First-principles data

| Formula | Symmetry | Case | Theory | Remark | Result |
|---|---|---|---|---|---|
| La4Pd2Ag5 | P2/m | (100) surface, 22.1 Å film | HISS | doubtful: it includes the strain energy of another functional's geometry | surface energy 0.84 J/m^2 |
| CrSrF$_4$ | I4/mcm, #140 | - | AM05+U | - | largest local spin magnetic moment μ$_{spin}$ 3.754 μB |
| Zn$_2$CaRb$_2$S$_4$ | C2/m, #12 | - | mBEEF | - | hole effective mass m$_h$* harmonically averaged over directions 1.164 mₑ |
| Zn$_4$Mg$_4$Ba$_3$ | I$\bar{4}$2m, #121 | - | mBEEF | - | DOS near E$_F$ (about ±0.4 eV) 0.800 states/eV per atom |